cubic AlCuIrHf (F-43m), (110) facet, slab thickness = 8.8 Å; PET-OMAD-S (machine-learned potential); surface energy: 1.69 J/m^2